the transition state for diffusion of N into the Si-terminated tetragonal WSi2(112) surface, the most weakly bound atom of an adsorbed layer of 9.7 N atoms/nm² (8 per cell), with the others left on the surface, between its most stable site up to 2.15 Å deep and that 2.15 to 4.3 Å deep
functional: rev-vdW-DF2
remark: the layer reconstructs the surface, and other reconstructions may be lower
perpendicular height of nitrogen measured from the outermost atoms of the clean surface: -2.65 Å
distance from the nitrogen atom to its nearest silicon neighbor: 1.75 Å
distance from the nitrogen atom to its nearest tungsten neighbor: 1.93 Å
distance between N and its nearest N neighbour in the adsorbed layer: 2.98 Å
Bader charge on N: -1.91 e

decomposition of chemisorbed or physisorbed CHOH to surface-bound HCO and H on Hf/N-terminated HfN(100)
functional: rev-vdW-DF2
length of the breaking O-H bond in the transition state: 1.19 Å
imaginary frequency of the transition state (magnitude, rigid slab): 1177 1/cm
q_Bader(ads) at the TS: -0.76 e
zero-point vibrational energy correction to the forward reaction barrier: -0.11 eV